DFT results

When Li4P2S6 (lithium hexathiohypodiphosphate) (space group P-3m1) is calculated with r2SCAN, the hole eff. mass (ab plane) is 0.62 mₑ and the c-axis hole mass m_h,c is 2.0 mₑ.

We ran r²SCAN+rVV10 on Ba2HgO2Br2 (space group C2/m) and found that its hole effective mass at 8 degrees from the crystallographic a direction is 2.7 mₑ, its m*_h,b is 6.5 mₑ and its effective mass of holes at 8° to the ab-plane normal is 16 mₑ.

When CsTlGeF6 (space group P312) is calculated with r2SCAN, the hole eff. mass (ab plane) is 4.6 mₑ and the c-axis hole mass m_h,c is 30 mₑ.

When GeO (germanium(II) oxide) (space group Pbcm) is calculated with r²SCAN+rVV10, the hole mass along the a-axis is 0.93 mₑ, the m*_h,b is 3.1 mₑ and the c-axis hole mass m_h,c is 3.6 mₑ.

We ran r²SCAN+rVV10 on NpBr3 (neptunium(III) bromide) (space group P63/m) and found that its c-axis hole mass m_h,c is 22 mₑ.

We ran r²SCAN+rVV10 on InRuF6 (space group C2/m) and found that its hole effective mass at 2° from [10−1] is 38 mₑ.

When AuP (space group Imma) is calculated with r2SCAN, the m*_h,b is 0.19 mₑ, the c-axis hole mass m_h,c is 0.37 mₑ and the hole mass along the a-axis is 3.4 mₑ.

When InVTe3 (space group P21/m) is calculated with r²SCAN+rVV10, the hole effective mass at 4° from [10−1] is 1.1 mₑ, the m*_h,b is 1.6 mₑ and the hole effective mass at 11° from [101] is 3.4 mₑ.

When Cs2IBr7 (space group I4/mmm) is calculated with r²SCAN+rVV10, the hole eff. mass (ab plane) is 0.56 mₑ and the c-axis hole mass m_h,c is 0.33 mₑ.

When Rb3K2ReO6 (space group C2/m) is calculated with r2SCAN, the [101] hole mass is 4.9 mₑ, the [10−1] hole mass is 12 mₑ and the m*_h,b is 39 mₑ.

We ran r2SCAN on Ca2ZnO3 (space group Cmc21) and found that its c-axis hole mass m_h,c is 0.82 mₑ and its m*_h,b is 45 mₑ.

When LiMg3(PO4)(P2O7) (space group Pnma) is calculated with r2SCAN, the hole mass along the a-axis is 5.9 mₑ, the m*_h,b is 10 mₑ and the c-axis hole mass m_h,c is 15 mₑ.

When MnTiO4 (space group Cccm) is calculated with r²SCAN+U, the c-axis hole mass m_h,c is 1.4 mₑ, the hole mass along the a-axis is 1.7 mₑ and the m*_h,b is 19 mₑ.

We ran r2SCAN on Rb3NbF8 (space group P63mc) and found that its c-axis hole mass m_h,c is 2.2 mₑ.

We ran r²SCAN+U on Sr3Mn2PuO9 (space group C2/m) and found that its m*_h,b is 1.5 mₑ.

We ran r²SCAN+rVV10 on BaHgBr6 (space group P2/m) and found that its [10−1] hole mass is 0.21 mₑ, its m*_h,b is 4.7 mₑ and its [101] hole mass is 23 mₑ.

We ran r²SCAN+rVV10 on C32H32N2O4S4 (space group P-1) and found that its effective mass of holes at 7° to the b-axis is 15 mₑ and its m_h* (10° from a*) is 28 mₑ.

When TlHoGeCl6 (space group P312) is calculated with r²SCAN+rVV10, the hole eff. mass (ab plane) is 2.0 mₑ and the c-axis hole mass m_h,c is 2.3 mₑ.

When Y2GeO5 (yttrium oxyorthogermanate) (space group Pnma) is calculated with r2SCAN, the m*_h,b is 1.6 mₑ and the c-axis hole mass m_h,c is 2.9 mₑ.

When Ca2Ge7O16 (space group P-4b2) is calculated with r2SCAN, the hole eff. mass (ab plane) is 12 mₑ and the c-axis hole mass m_h,c is 7.3 mₑ.

We ran r2SCAN on RbPr(CO3)2 (space group C2/c) and found that its effective mass of holes at 20° to the ab-plane normal is 3.4 mₑ, its m*_h,b is 7.1 mₑ and its hole effective mass at 10° from [10−1] is 17 mₑ.

When Li2ZrSe3 (space group C2/m) is calculated with r2SCAN, the m*_h,b is 0.58 mₑ, the hole mass along the a-axis is 0.59 mₑ and the hole effective mass perpendicular to the ab plane is 1.2 mₑ.

When K2U3Te4O18 (space group P-1) is calculated with r2SCAN, the hole effective mass at 12° from [101] is 2.9 mₑ, the hole effective mass at 18° from [11−1] is 5.0 mₑ and the effective mass of holes at 18° to the b-axis is 7.9 mₑ.

When BaSr2ZnO4 (space group Cmcm) is calculated with r2SCAN, the hole mass along the a-axis is 3.3 mₑ, the m*_h,b is 9.0 mₑ and the c-axis hole mass m_h,c is 9.9 mₑ.